First-principles data

1. gaseous Al(acac)Cl2, 10 Pa in 100 Pa of N2, acac: acetylacetonate: unimolecular rate theory on ωB97M-V//PBE0-D3(BJ) (remark: this method missed its lab check on main-group rates; faster routes may be missing) log₁₀ k$_{uni}$,tot (s⁻¹), upper bound for one-step decomposition at T = 100 °C -28.6, log₁₀ k$_{uni}$,tot (s⁻¹), upper bound for one-step decomposition at T = 200 °C -18.0